Simulation summary

We ran DFT-r2SCAN on MnThB2 in Pnma and found that its incompressibility is 101 GPa.

When Mg2ZnS3 in Cc is calculated with DFT-r2SCAN, the atomic volume is 21.6 A^3/atom.

When the (0001) face of Ga2Li3N3 in R-3m is calculated with DFT-r2SCAN, the E_vac − E_VBM is 3.22 eV.

We ran DFT-HSE06 on Al4Pb3O9 in Cmm2 and found that its atomic volume is 14.3 A^3/atom.

When InGeAsO6 in P-31c is calculated with r2SCAN+rVV10, the electron effective mass is 0.26 mₑ.

We ran r2SCAN+rVV10 on Rb2PbBr4 in Pbca and found that its enthalpy of formation is -1.57 eV atom⁻¹.

When NaY7C4 in P-6m2 is calculated with DFT-r2SCAN (remark: the magnetic order is undecided), the maximum local moment m_max is 0.12 Bohr magnetons, the saturation magnetisation μ_0M_s is 0.01 T and the absolute DOS spin polarization at EF is 55 %.

We ran DFT-HSE06 on Si3O11P2 in P-1 and found that its calculated electronic band gap is 7.53 eV.

When SrTa2O6 in Aea2 is calculated with DFT-HSE06, the εs is 13.9. When SrTa2O6 (phase not stated) is measured, the static permittivity is 110.

When Pt8V in I4/mmm is calculated with DFT-r2SCAN, the density ρ is 19.85 g/cc, the energy relative to competing phases is -31 meV atom⁻¹, the crystal binding energy relative to isolated atoms is 5.86 eV atom⁻¹ and the DOS at EF is 1.06 per eV per atom.

We ran HSE06, as a correction to r2SCAN+rVV10 on the (001) face of MgCsAs in P4/nmm and found that its ionization energy I from DFT-HSE06 is 1.72 eV and its electron affinity (EA) from the HSE06 hybrid functional is -0.10 eV.

We ran DFT-r2SCAN on AlSc5N6 in C2/m and found that its atomic volume is 10.9 A^3/atom.